First-principles data

With PBEsol, we obtain for a (010) surface slab of CoTe₂ (thickness of about 9 Å, with substitution of the outermost Te by S) a work function of 5.04 eV. Calculations on HfSnO₄ (space group Pmmm, no. 47) with PBEsol yield a static dielectric constant of 18.1. With PBEsol, we obtain for Cs₂LiSbI₄Br₂ (space group Pm, no. 6) (remark: doubtful: it includes the strain energy of another functional's geometry) an energy of mixing from Cs2LiSbBr6 and Cs2LiSbI6 in the Amm2 structure of 4.292 meV/atom. With PET-MAD-S 1.6 (machine-learned potential), we obtain for AgCu₂Sn (space group Pmmn, no. 59) a shear modulus (Hill average) of 28.00 GPa, a Young's modulus (Hill average) of 76.82 GPa, a Poisson's ratio (Hill average) of 0.372, a longitudinal speed of sound in a polycrystal of 3.829 km/s, a transverse speed of sound in a polycrystal of 1.730 km/s and an elastic Debye temperature of 232.0 K. With PBEsol, we obtain for a neutral O vacancy in TiVAl2O6 (space group R-3) (40-atom cell) a net spin moment of the cell of 12 μB and a largest spin moment on one atom of 2.187 μB. With PBE, we obtain for the CoFe (11-20) surface (space group P-6m2, no. 187) (thickness t = 6.2 Å) a largest spin moment on one atom of 2.891 μB. With optB88-vdW, we obtain for neutral Sᵢ in ZrSnS₃Se (space group P3m1, no. 156) (cell size N_atoms = 24) a computed widest gap near the Fermi level of 0.643 eV and a computed gap between filled and empty levels of 0.643 eV. With PET-OMAD-S (machine-learned potential), we obtain for CsRbSnBr₃I₃ (space group C2, no. 5) a highest zone-centre vibration of the computed cell of 194.7 cm⁻¹. With PBEsol, we obtain for the ZrHfSi₂ (010) surface (space group P2₁/m, no. 11) (thickness t = 3.8 Å) a work function of 3.98 eV. Calculations on the KLaHf₂O₆ (100) surface (space group I-42m, no. 121) (thickness t = 8.5 Å) with PBE yield an electron affinity of 1.99 eV. With LDA, we obtain for HfTi₃N₄ (space group Pm-3m, no. 221) a transverse speed of sound in a polycrystal of 4.978 km/s and an elastic Debye temperature of 770.2 K. Calculations on a neutral La vacancy in La2PtZnGe2 (space group P-6m2) (24-atom cell, from the pure elements) with PET-OMAD-S (machine-learned potential) yield a formation energy of 3.78 eV. With RPBE+D3, we obtain for the Ga₂S₃ (11-20) surface (space group R-3, no. 148) (thickness t = 12.4 Å) (remark: doubtful: the cells may differ in a second way, such as a distortion that only some of them made, so their differences needn't come from the stated change) an electron affinity of 4.46 eV. Calculations on the (001) surface of SnGe2O6 (space group C2/c) (10.6 Å film) with r2SCAN yield a mean distance to the nearest neighbour of 1.791 Å, a distance between the film's outermost nuclei of 9.577 Å and a shortest distance between two atoms of 1.719 Å. In the lab, GaCl3 (phase not stated) shows a formation enthalpy of -524.7 kJ/mol (298 K). Calculations on GaCl3 (space group C2/m) with PBE+D3(BJ) yield a formation energy of -1.19 eV/atom. With r2SCAN, we obtain for the B3 AlP (110) surface (thickness t = 5.8 Å) (remark: doubtful: it includes the strain energy of another functional's geometry) a surface energy of 1.11 J/m2.